DFT results

| compound | space group | method | result | measured |
|---|---|---|---|---|
| triclinic AgReCl$_4$ | No. 2 | r2SCAN+rVV10 shifted to the HSE06 gap | refractive index at long wavelengths 2.22; electronic permittivity 4.91; refractive index at 589 nm 2.42; birefringence at long wavelengths 0.191; birefringence at 589 nm 0.360; onset of direct absorption at 1 per μm 2.56 eV | - |
| orthorhombic FeP$_4$O$_{12}$ | No. 62 | r2SCAN+U shifted to the HSE06 gap | refractive index at long wavelengths 1.67; electronic permittivity 2.80; refractive index at 589 nm 1.72; birefringence at long wavelengths 0.175; birefringence at 589 nm 0.241; onset of direct absorption at 1 per μm 2.87 eV | - |
| trigonal BaFe$_2$(PO$_4$)$_2$ | No. 152 | r2SCAN+U shifted to the HSE06 gap | refractive index at long wavelengths 1.64; electronic permittivity 2.69; refractive index at 589 nm 1.66; birefringence at long wavelengths 0.010; birefringence at 589 nm 0.011; Abbe number 50 | - |
| trigonal WMoSe$_2$S$_2$ | No. 156 | r2SCAN+rVV10 shifted to the HSE06 gap | refractive index at long wavelengths 3.51; electronic permittivity 12.3; refractive index at 589 nm 4.39; birefringence at long wavelengths 0.751; birefringence at 589 nm 1.563; onset of direct absorption at 1 per μm 1.83 eV | - |
| Rb3Pr2NdO6 | C2/m | r2SCAN shifted to the HSE06 gap | refractive index at long wavelengths 1.86; electronic permittivity 3.46; refractive index at 589 nm 1.89; birefringence at long wavelengths 0.084; birefringence at 589 nm 0.091; Abbe number 35 | - |
| C9H4N3OSTl | No. 14 | r2SCAN+rVV10 shifted to the HSE06 gap | refractive index at long wavelengths 2.00; electronic permittivity 3.99; refractive index at 589 nm 2.10; birefringence at long wavelengths 0.462; birefringence at 589 nm 0.598; Abbe number 11 | - |
| monoclinic CdNiPuO$_6$ | No. 15 | r2SCAN+U shifted to the HSE06 gap | refractive index at long wavelengths 2.44; electronic permittivity 5.98; refractive index at 589 nm 2.67; birefringence at long wavelengths 0.366; birefringence at 589 nm 0.477; onset of direct absorption at 1 per μm 2.49 eV | - |
| triclinic C$_{20}$H$_{20}$CoN$_6$O$_{10}$ | No. 2 | r2SCAN+rVV10 shifted to the HSE06 gap | refractive index at long wavelengths 1.76; electronic permittivity 3.10; refractive index at 589 nm 1.84; birefringence at long wavelengths 0.341; birefringence at 589 nm 0.473; onset of direct absorption at 1 per μm 2.49 eV | - |
| rhombohedral InCrO$_3$ | No. 148 | r2SCAN+U shifted to the HSE06 gap | refractive index at long wavelengths 2.10; electronic permittivity 4.40; refractive index at 589 nm 2.15; birefringence at long wavelengths 0.033; birefringence at 589 nm 0.034; Abbe number 27 | - |
| orthorhombic Ba$_4$BiSbO | No. 63 | r2SCAN+rVV10 shifted to the HSE06 gap | refractive index at long wavelengths 2.91; electronic permittivity 8.45; refractive index at 589 nm 3.60; birefringence at long wavelengths 0.094; birefringence at 589 nm 0.573; onset of direct absorption at 1 per μm 1.13 eV | - |
| orthorhombic CsBiZnTe$_3$ | No. 63 | r2SCAN shifted to the HSE06 gap + spin-orbit coupling | refractive index at long wavelengths 3.61; electronic permittivity 13.0; refractive index at 589 nm 3.30; birefringence at long wavelengths 1.311; birefringence at 589 nm 1.428; onset of direct absorption at 1 per μm 0.75 eV | - |
| hexagonal zinc selenide | No. 186 | r2SCAN shifted to the HSE06 gap | refractive index at long wavelengths 2.46; electronic permittivity 6.04; refractive index at 589 nm 2.63; birefringence at long wavelengths 0.004; birefringence at 589 nm 0.003; onset of direct absorption at 1 per μm 2.46 eV | ZnSe (F-43m): refractive index = 2.66 (at 588 nm), electronic permittivity = 6 |
| triclinic C$_{20}$H$_{36}$N$_4$O$_4$P$_2$S$_4$ | No. 2 | r2SCAN+rVV10 shifted to the HSE06 gap | refractive index at long wavelengths 1.74; electronic permittivity 3.04; refractive index at 589 nm 1.80; birefringence at long wavelengths 0.273; birefringence at 589 nm 0.345; Abbe number 16 | - |
| monoclinic Pb$_2$VF$_8$ | No. 12 | r2SCAN+U shifted to the HSE06 gap | refractive index at long wavelengths 1.70; electronic permittivity 2.88; refractive index at 589 nm 1.72; birefringence at long wavelengths 0.070; birefringence at 589 nm 0.077; Abbe number 38 | - |
| Na2TmSbTe4 | P2/m | r2SCAN+rVV10 shifted to the HSE06 gap | refractive index at long wavelengths 3.22; electronic permittivity 10.4; refractive index at 589 nm 4.56; birefringence at long wavelengths 0.396; birefringence at 589 nm 1.453; onset of direct absorption at 1 per μm 1.84 eV | - |
| monoclinic Rb$_3$KCu$_2$Sb$_2$ | No. 6 | r2SCAN+rVV10 shifted to the HSE06 gap | refractive index at long wavelengths 2.50; electronic permittivity 6.25; refractive index at 589 nm 3.00; birefringence at long wavelengths 0.314; birefringence at 589 nm 0.535; onset of direct absorption at 1 per μm 2.26 eV | - |
| monoclinic BiPaTe$_4$ | No. 10 | r2SCAN+rVV10 shifted to the HSE06 gap | refractive index at long wavelengths 3.41; electronic permittivity 11.6; refractive index at 589 nm 4.33; birefringence at long wavelengths 0.671; birefringence at 589 nm 1.094; onset of direct absorption at 1 per μm 1.63 eV | - |
| C20H20Cl2N2O4 | P-1 | r2SCAN+rVV10 shifted to the HSE06 gap | refractive index at long wavelengths 1.81; electronic permittivity 3.28; refractive index at 589 nm 1.89; birefringence at long wavelengths 0.350; birefringence at 589 nm 0.453; onset of direct absorption at 1 per μm 3.25 eV | - |
| monoclinic InCrI$_6$ | No. 5 | r2SCAN+U+rVV10 shifted to the HSE06 gap | refractive index at long wavelengths 2.38; electronic permittivity 5.68; refractive index at 589 nm 2.78; birefringence at long wavelengths 0.082; birefringence at 589 nm 0.139; onset of direct absorption at 1 per μm 2.20 eV | - |
| rhombohedral RbPb$_2$PuO$_6$ | No. 146 | r2SCAN shifted to the HSE06 gap | refractive index at long wavelengths 2.33; electronic permittivity 5.41; refractive index at 589 nm 2.57; birefringence at long wavelengths 0.162; birefringence at 589 nm 0.271; onset of direct absorption at 1 per μm 2.51 eV | - |
| monoclinic Sr$_2$ZnF$_6$ | No. 14 | r2SCAN shifted to the HSE06 gap | refractive index at long wavelengths 1.46; electronic permittivity 2.14; refractive index at 589 nm 1.47; birefringence at long wavelengths 0.017; birefringence at 589 nm 0.018; Abbe number 100 | - |
| rhombohedral InSiPo | No. 166 | r2SCAN+rVV10 shifted to the HSE06 gap | refractive index at long wavelengths 3.42; electronic permittivity 11.7; refractive index at 589 nm 4.19; birefringence at long wavelengths 0.047; birefringence at 589 nm 0.059; onset of direct absorption at 1 per μm 1.42 eV | - |
| inverse spinel nickel ferrite | No. 91 | r2SCAN+U shifted to the HSE06 gap | refractive index at long wavelengths 2.22; electronic permittivity 4.92; refractive index at 589 nm 2.32; birefringence at long wavelengths 0.005; birefringence at 589 nm 0.005; Abbe number 15 | NiFe2O4 (spinel, Fd-3m): electronic permittivity = 7 (at 5000 nm, real part at about 5 um, above lattice modes, infrared optical constants); NiFe2O4 (trevorite, Fd-3m): refractive index = 2.3 (at 589 nm) |
| orthorhombic Cs$_5$GeP$_3$ | No. 62 | r2SCAN+rVV10 shifted to the HSE06 gap | refractive index at long wavelengths 2.46; electronic permittivity 6.07; refractive index at 589 nm 2.91; birefringence at long wavelengths 0.400; birefringence at 589 nm 0.828; onset of direct absorption at 1 per μm 1.77 eV | - |